Simulation summary

According to r²SCAN+rVV10, the (0001) surface of MgF2 in P-3m1 has an IP of 10.09 eV.
According to r2SCAN, HfYKS4(001) in No. 51 has an IP of 4.27 eV.